DFT results

Task: estimate the r2SCAN-D4//ωB97X-D3(BJ) result for the gas-phase dissociative ionization e⁻ + AlCl(NHtBu) → AlCl⁺ + NHtBu + 2 e⁻ (remark: not checked against measurements).
Answer: thermochemical threshold at 0 K 11.35 eV

Task: estimate the CCSD(T)//ωB97X-D3(BJ) result for the gas-phase dissociative electron attachment e⁻ + SiFClI → SiFCl⁻ + I (remark: not checked against measurements).
Answer: thermochemical threshold at 0 K 0.46 eV

Task: estimate the r2SCAN-D4//ωB97X-D3(BJ) result for dissociative electron ionisation of an isolated ZnCl(NC4H8) molecule into Zn(NC4H8)⁺, atomic chlorine and 2 outgoing electrons (ligand: pyrrolidino) (remark: not checked against measurements).
Answer: thermochemical threshold at 0 K 11.42 eV

Q: What does r2SCAN-D4//ωB97X-D3(BJ) give for the gas-phase reaction of As(CF3) with a free electron to produce As and the CF3⁻ anion (remark: not checked against measurements)?
A: The thermochemical threshold at 0 K is 0.78 eV.

Q: What does PBE0-D3(BJ)//ωB97X-D3(BJ) give for the gas-phase dissociative ionization e⁻ + ScCl3(NHMe2) → ScCl2(NHMe2)⁺ + Cl + 2 e⁻ (remark: not checked against measurements)?
A: The thermochemical threshold at 0 K is 11.26 eV.

Task: estimate the ωB97M-V//ωB97X-D3(BJ) result for the Ti(SiH3)3⁻ + SiH3 channel of dissociative attachment to Ti(SiH3)4 in the gas phase (remark: not checked against measurements; unsure, as CCSD(T) disagrees).
Answer: thermochemical threshold at 0 K -1.21 eV

Task: estimate the ωB97M-V//ωB97X-D3(BJ) result for the gas-phase ion-pair formation e⁻ + SnMe3Et → SnMe3⁻ + C2H5⁺ + e⁻ (remark: not checked against measurements).
Answer: thermochemical threshold at 0 K 9.23 eV

Task: estimate the PBE0-D3(BJ)//ωB97X-D3(BJ) result for the gas-phase ion-pair formation e⁻ + BCl2(NH2) → BCl2⁺ + NH2⁻ + e⁻ (remark: not checked against measurements).
Answer: thermochemical threshold at 0 K 12.55 eV

Task: estimate the r2SCAN-D4//ωB97X-D3(BJ) result for the gas-phase dissociative electron attachment e⁻ + C2F3Cl → CF2CCl + F⁻ (parent molecule: chlorotrifluoroethylene) (remark: not checked against measurements).
Answer: thermochemical threshold at 0 K 1.62 eV

Q: What does CCSD(T)//ωB97X-D3(BJ) give for dissociative electron ionisation of an isolated GeH3F molecule into GeH2F⁺, atomic hydrogen and 2 outgoing electrons (remark: not checked against measurements)?
A: The thermochemical threshold at 0 K is 11.86 eV.

Task: estimate the r2SCAN-D4//ωB97X-D3(BJ) result for dissociative electron ionisation of an isolated TiCl3Br molecule into TiCl3⁺, atomic bromine and 2 outgoing electrons (remark: not checked against measurements).
Answer: thermochemical threshold at 0 K 12.19 eV

Q: What does B2GP-PLYP-D3(BJ)//ωB97X-D3(BJ) give for the gas-phase dissociative ionization e⁻ + SnMe3(CH2tBu) → SnMe2(CH2tBu) + CH3⁺ + 2 e⁻ (remark: not checked against measurements)?
A: The thermochemical threshold at 0 K is 12.67 eV.

Q: What does B2GP-PLYP-D3(BJ)//ωB97X-D3(BJ) give for the gas-phase ion-pair formation e⁻ + ScMe3 → ScMe2⁺ + CH3⁻ + e⁻ (remark: not checked against measurements)?
A: The thermochemical threshold at 0 K is 8.97 eV.

Task: estimate the B2GP-PLYP-D3(BJ)//ωB97X-D3(BJ) result for the gas-phase dissociative electron attachment e⁻ + SiMe2(OH)2 → SiMe2(OH) + OH⁻ (remark: not checked against measurements).
Answer: thermochemical threshold at 0 K 3.95 eV

Task: estimate the CCSD(T)//ωB97X-D3(BJ) result for the gas-phase dipolar dissociation e⁻ + Ni(PF3) → Ni⁺ + PF3⁻ + e⁻ (remark: not checked against measurements; some of this molecule's thresholds have a large triples correction).
Answer: thermochemical threshold at 0 K 9.82 eV

Q: What does ωB97M-V//ωB97X-D3(BJ) give for dissociative electron ionisation of an isolated POBr2 molecule into PBr2⁺, atomic oxygen and 2 outgoing electrons (remark: not checked against measurements)?
A: The thermochemical threshold at 0 K is 13.17 eV.

Task: estimate the r2SCAN-D4//ωB97X-D3(BJ) result for the gas-phase ion-pair formation e⁻ + YBr2(NH2) → YBr2⁺ + NH2⁻ + e⁻ (remark: not checked against measurements).
Answer: thermochemical threshold at 0 K 10.16 eV

Q: What does r2SCAN-D4//ωB97X-D3(BJ) give for the gas-phase dissociative ionization e⁻ + Se(NH2)(NEtMe) → Se(NEtMe)⁺ + NH2 + 2 e⁻ (remark: not checked against measurements)?
A: The thermochemical threshold at 0 K is 9.60 eV.

Task: estimate the PBE0-D3(BJ)//ωB97X-D3(BJ) result for the gas-phase dissociative ionization e⁻ + WCl6 → WCl5⁺ + Cl + 2 e⁻ (remark: not checked against measurements).
Answer: thermochemical threshold at 0 K 10.72 eV

Task: estimate the ωB97M-V//ωB97X-D3(BJ) result for the dipolar dissociation (DD) channel e⁻ + SiH2F → H⁻ + [SiHF]⁺ + e⁻ (gas phase) (remark: not checked against measurements).
Answer: thermochemical threshold at 0 K 11.00 eV

Q: What does B2GP-PLYP-D3(BJ)//ωB97X-D3(BJ) give for the gas-phase dissociative ionization e⁻ + GeF4(OMe2) → GeF3(OMe2)⁺ + F + 2 e⁻ (remark: not checked against measurements)?
A: The thermochemical threshold at 0 K is 12.15 eV.

Q: What does r2SCAN-D4//ωB97X-D3(BJ) give for the gas-phase ion-pair formation e⁻ + FeCpMe(CO) → FeMe(CO)⁺ + Cp⁻ + e⁻ (remark: not checked against measurements)?
A: The thermochemical threshold at 0 K is 9.24 eV.

Q: What does B2GP-PLYP-D3(BJ)//ωB97X-D3(BJ) give for the gas-phase dissociative electron attachment e⁻ + SiMe2(NMe2)2 → SiMe2(NMe2)⁻ + NMe2 (remark: not checked against measurements)?
A: The thermochemical threshold at 0 K is 3.34 eV.

Q: What does B2GP-PLYP-D3(BJ)//ωB97X-D3(BJ) give for the gas-phase dissociative electron attachment e⁻ + TaO → Ta⁻ + O (remark: not checked against measurements; includes a large, rough spin-orbit shift; an atom's spin-orbit lowering may be too small)?
A: The thermochemical threshold at 0 K is 8.26 eV.